Oxygen at the nitrogen position paired with a vacancy on the boron sublattice in hexagonal boron nitride (at the measured lattice, charge 0, spin 1, about C2v symmetry, nucleus: B with 3 N at 1.44 to 1.45 Å, 3.7 Å from the atom with the most spin, mean of 2 alike, the higher in isotropic coupling's size of 2 such) was studied in HSE06 hybrid DFT (remark: in a test radical the isotropic part was over 25% off the all-electron value), where its isotropic hyperfine parameter a for ¹¹B equals 4.60 MHz and its A_dip(¹¹B) (A∥ = A_iso + 2A_dip) equals 0.74 MHz.
Boron at the silicon position paired with phosphorus at the silicon position in disilicon dinitride oxide (Cmc21) (charge +1, spin 1/2, about C1 symmetry, nucleus: B with 1 O at 1.43 Å and 3 N at 1.54 to 1.66 Å, part of the defect, 1.66 Å from the atom with the most spin) was studied in HSE06 hybrid DFT (remark: not fully relaxed; in a test radical the isotropic part was over 25% off the all-electron value), where its isotropic hyperfine parameter a for ¹¹B equals -15.9 MHz and its A_dip(¹¹B) (A∥ = A_iso + 2A_dip) equals 2.02 MHz.
Within DD-PBE0 on HSE06 geometries, boron at the carbon position paired with chlorine at the carbon position in 4H-silicon carbide (4H polytype, charge +1, spin 1/2, on the hexagonal site of C and the quasi-cubic site of C, about Cs symmetry, nucleus: B with 4 Si at 1.85 to 1.94 Å, part of the defect, 5.39 Å from the atom with the most spin) is found to have an isotropic hyperfine parameter a for ¹¹B of -0.05 MHz, an A_dip(¹¹B) (A∥ = A_iso + 2A_dip) of 0.14 MHz, a nuclear quadrupole coupling constant of ¹¹B of -0.44 MHz and a spin density integrated over the atom's Voronoi cell of 0.001 electrons.
A boron substitutional paired with an oxygen substitutional in cubic diamond (carbon) (charge -2, spin 1/2, about C1 symmetry, nucleus: B with 1 O at 1.44 Å and 3 C at 1.57 to 1.61 Å, part of the defect, 2.77 Å from the atom with the most spin) was studied in PBEsol on HSE06 geometries, where its isotropic hyperfine parameter a for ¹¹B equals -1.67 MHz, its A_dip(¹¹B) (A∥ = A_iso + 2A_dip) equals 0.96 MHz, its nuclear quadrupole coupling constant of ¹¹B equals 1.62 MHz and its spin density integrated over the atom's Voronoi cell equals 0.000 electrons.
Boron at the silicon position paired with sulfur at the oxygen position in low quartz (silica) (charge +2, spin 1/2, about C1 symmetry, nucleus: B with 3 O at 1.32 to 1.52 Å, part of the defect, 3.53 Å from the atom with the most spin) was studied in PBEsol on HSE06 geometries, where its isotropic hyperfine parameter a for ¹¹B equals -0.58 MHz, its A_dip(¹¹B) (A∥ = A_iso + 2A_dip) equals 0.58 MHz, its nuclear quadrupole coupling constant of ¹¹B equals 2.76 MHz and its spin density integrated over the atom's Voronoi cell equals 0.000 electrons.
Boron at the aluminum position paired with scandium at the aluminum position in wurtzite aluminum nitride (P63mc) (charge +1, spin 1/2, about Cs symmetry, nucleus: B with 3 N at 1.48 to 1.53 Å, part of the defect, 2.77 Å from the atom with the most spin) was studied in DD-PBE0 on HSE06 geometries, where its isotropic hyperfine parameter a for ¹¹B equals 0.20 MHz, its A_dip(¹¹B) (A∥ = A_iso + 2A_dip) equals 0.67 MHz, its nuclear quadrupole coupling constant of ¹¹B equals 3.64 MHz and its spin density integrated over the atom's Voronoi cell equals 0.001 electrons.